First-principles data

an YCuSi(11-20) slab [P63/mmc, no. 194] (t_film = 8.2 Å) was studied in PBEsol, where its surface energy equals 1.8 J/m².
Within MACE-MPA-0 (machine-learned potential), a Ti4RuPd(110) slab [P4/mmm, no. 123] (t_film = 8.6 Å) is found to have a surface energy of 1.9 J/m².
Within r2SCAN, a Rb2ZnGe(010) slab [Cmcm, no. 63] (t_film = 7.8 Å) is found to have a surface energy of 0.4 J/m².
The (010) surface of Nb3WMo2 [Cm] (6.4 Å film) was studied in optB88-vdW (remark: doubtful: it includes the strain energy of another functional's geometry), where its surface energy equals 3.2 J/m².
Within MACE-MPA-0 (machine-learned potential), the (11-20) surface of NiAgCu2 [R3m] (6.6 Å film) is found to have a surface energy of 1.2 J/m².
The (001) surface of CdAs2 (cadmium diarsenide) [P41212, no. 92] (t_film = 10.3 Å) was studied in LDA (remark: doubtful: it includes the strain energy of another functional's geometry), where its surface energy equals 0.4 J/m².
Within PBEsol, an YTiNbIr2(100) slab [I-4m2, no. 119] (t_film = 4.3 Å) is found to have a surface energy of 2.0 J/m².
Within r2SCAN+D3(BJ)-ATM, a Ca5Pd2(001) slab [C2/c, no. 15] (t_film = 7.6 Å) is found to have a surface energy of 0.8 J/m².
Within r2SCAN, a Mg6PtGa2(10-10) slab [P-62m, no. 189] (t_film = 13.4 Å) is found to have a surface energy of 0.9 J/m².
Within HSE06, a Sr6SeTe5(010) slab [C2/m, no. 12] (t_film = 13.9 Å) is found to have a surface energy of 0.6 J/m².
Within vdW-DF3-opt2, a NaIrS2(10-10) slab [P-3m1, no. 164] (t_film = 12.6 Å) is found to have a surface energy of 1.0 J/m².
a CsCl-type LuCd(110) slab (t_film = 10.2 Å) was studied in r2SCAN, where its surface energy equals 1.2 J/m².
Within r2SCAN+SOC, an Y2AgSe(110) slab [Cmcm, no. 63] (t_film = 3.9 Å) (remark: doubtful: it includes the strain energy of another functional's geometry) is found to have a surface energy of 1.2 J/m².
The (11-20) surface of SrAuAg [P-6m2] (7.1 Å film) was studied in LDA, where its surface energy equals 1.1 J/m².
Within LDA, a CaZr5N6(010) slab [C2/m, no. 12] (t_film = 14.6 Å) (remark: doubtful: it includes the strain energy of another functional's geometry) is found to have a surface energy of 3.5 J/m².
Within HSE06, an ordered CdS0.2Te0.8(100) slab [I-4m2, no. 119] (t_film = 9.0 Å) is found to have a surface energy of 0.2 J/m².
Within MS0, a TiNb3CN3(11-20) slab [R3m, no. 160] (t_film = 7.7 Å) (remark: doubtful: it includes the strain energy of another functional's geometry) is found to have a surface energy of 2.5 J/m².
Within r2SCAN, a Co8In(001) slab [I4/mmm, no. 139] (t_film = 5.3 Å) is found to have a surface energy of 2.1 J/m².
Within PBEsol, a FePt5Zn4(110) slab [P4/mmm, no. 123] (t_film = 4.0 Å) is found to have a surface energy of 2.0 J/m².
The (010) surface of PbN3Br [Pnma] (6.3 Å film) was studied in r2SCAN, where its surface energy equals 0.2 J/m².
Within r2SCAN, the (001) surface of FeSeS [P213] (11.0 Å film) is found to have a surface energy of 1.0 J/m².
a Mg3PtPd(110) slab [Cmcm, no. 63] (t_film = 8.8 Å) was studied in PET-MAD-S 1.6 (machine-learned potential), where its surface energy equals 1.2 J/m².
a beta-platinum(IV) oxide(100) slab [Pnnm, no. 58] (t_film = 8.9 Å) was studied in SevenNet-l3i5 (machine-learned potential), where its surface energy equals 1.3 J/m².
a Ti2Fe3Sb2(11-20) slab [R3m, no. 160] (t_film = 6.3 Å) was studied in HSE06 (remark: doubtful: it includes the strain energy of another functional's geometry), where its surface energy equals 2.1 J/m².
The (11-20) surface of BaCu2Se2 [P-3m1] (6.3 Å film) was studied in HSE06, where its surface energy equals 0.3 J/m².
a Cd5S2SeTe2(010) slab [Cm, no. 8] (t_film = 8.7 Å) was studied in r2SCAN+SOC (remark: doubtful: it includes the strain energy of another functional's geometry), where its surface energy equals 0.3 J/m².
Within PET-OMAD-S (machine-learned potential), the (010) surface of LaCO [C2/m] (7.9 Å film) is found to have a surface energy of 0.6 J/m².
a ZrPdAg(100) slab [I4mm, no. 107] (t_film = 8.7 Å) was studied in MACE-MPA-0 (machine-learned potential), where its surface energy equals 1.7 J/m².
The (100) surface of CoPt2Ni [I4/mmm] (3.8 Å film) was studied in PBEsol, where its surface energy equals 2.5 J/m².
Within r2SCAN, a Ta3WMn2(110) slab [P4/mmm, no. 123] (t_film = 8.7 Å) is found to have a surface energy of 3.1 J/m².
a TaTe2Br2(010) slab [C2/m, no. 12] (t_film = 12.5 Å) was studied in HISS (remark: doubtful: it includes the strain energy of another functional's geometry), where its surface energy equals 0.0 J/m².
Within HSE06, a La3Al2Sn2(010) slab [Immm, no. 71] (t_film = 11.4 Å) (remark: doubtful: it includes the strain energy of another functional's geometry) is found to have a surface energy of 1.2 J/m².